[r²SCAN] cubic Cu (Fm-3m, No. 225), self-supporting film (orientation (111), thickness 4.95 nm), 24 monolayers: relaxed interlayer distance between layers 1 and 2 from the top = 2.046 angstrom, relaxed interlayer distance between layers 2 and 3 from the top = 2.059 angstrom, relaxed interlayer distance between layers 3 and 4 from the top = 2.059 angstrom
[r²SCAN] cubic CoSi2 (Fm-3m, No. 225), self-supporting film (orientation (111), thickness 3.07 nm), slab of 30 atomic layers cleaved to leave Si 0.77 Å above the underlying Co plane on each face, upper face carrying an ordered array of 8.2 H adatoms per nm²: relaxed interlayer distance between layers 1 and 2 from the top = 0.458 angstrom, relaxed interlayer distance between layers 2 and 3 from the top = 0.902 angstrom, relaxed interlayer distance between layers 3 and 4 from the top = 1.502 angstrom